With RPBE, we obtain for Cr-doped Σ11 (113)[11̄0] symmetric tilt grain boundary in fcc Cu (area per solute atom of 0.85 nm²) (remark: only its sign in r2SCAN was checked against measurements) a Rice-Wang change in cleavage work per impurity atom (negative when embrittling), impurity at its minimum-energy site on either cleaved surface of 0.21 eV. With DFT-PBEsol, we obtain for Y impurity at the bcc-Mo Σ11(332)[11̄0] STGB (area per solute atom of 0.93 nm²) (remark: only its sign in r2SCAN was checked against measurements) a Rice-Wang ΔW_sep per solute, no solute migration to a better surface site after cleavage (< 0 embrittling) of -1.08 eV.